DFT results

We ran DFT (PBE) on Ca3IrN3 in Cmcm, No. 63 and found that its density is 5.32 g/cm³, its energy above competing phases is -4 meV/atom, its cohesive energy is 4.80 eV/atom and its states at Fermi level is 0.50 per eV per atom.
When Y4Ir2CuBr2 in I4/mmm, No. 139 is calculated with DFT (PBE), the density is 7.31 g/cm³, the energy above competing phases is 129 meV/atom, the cohesive energy is 5.10 eV/atom and the states at Fermi level is 0.74 per eV per atom.
We ran rev-vdW-DF2 on SCl8 in P1 and found that its density is 2.08 g/cm³.
Measurements on AgCuSe (eucairite) find a density of 7.91 g/cm³ (calculated from X-ray cell). We ran r2SCAN meta-GGA on AgCuSe in Cmcm, No. 63 and found that its density is 6.92 g/cm³, its energy above competing phases is 42 meV/atom and its cohesive energy is 3.21 eV/atom.
We ran r2SCAN meta-GGA on LiTi2Si2 in P4/mbm, No. 127 and found that its density is 3.52 g/cm³, its energy above competing phases is 174 meV/atom, its cohesive energy is 4.55 eV/atom and its states at Fermi level is 0.50 per eV per atom.
When BaSrFeNbO6 in F-43m is calculated with r2SCAN meta-GGA, the density is 6.01 g/cm³, the energy above competing phases is 7 meV/atom and the cohesive energy is 6.05 eV/atom.
We ran r²SCAN+rVV10 on Ni2SbF6 in P-31m and found that its density is 4.91 g/cm³, its energy above competing phases is 269 meV/atom, its cohesive energy is 3.99 eV/atom and its states at Fermi level is 0.31 per eV per atom.
When MoCl3 (C2/m) is measured, the density is 3.74 g/cm³ (α). When alpha-MoCl3 is calculated with r²SCAN+D4, the density is 3.63 g/cm³ and the energy above competing phases is -84 meV/atom.
We ran r2SCAN meta-GGA on KV2P2 in I4/mmm and found that its density is 3.22 g/cm³, its cohesive energy is 4.09 eV/atom and its states at Fermi level is 0.351 per eV per atom.
When Cs2TeO3 in P321, No. 150 is calculated with r²SCAN+rVV10, the density is 4.76 g/cm³, the energy above competing phases is -113 meV/atom and the cohesive energy is 3.77 eV/atom.
When ScP3O9 (I-43d) is measured, the density is 2.48 g/cm³. We ran r²SCAN+rVV10 on ScP3O9 in Cc and found that its density is 2.78 g/cm³, its energy above competing phases is -64 meV/atom and its cohesive energy is 5.83 eV/atom.
When YSbF8 in C2/c, No. 15 is calculated with DFT (PBE), the density is 3.27 g/cm³, the energy above competing phases is -13 meV/atom and the cohesive energy is 4.58 eV/atom.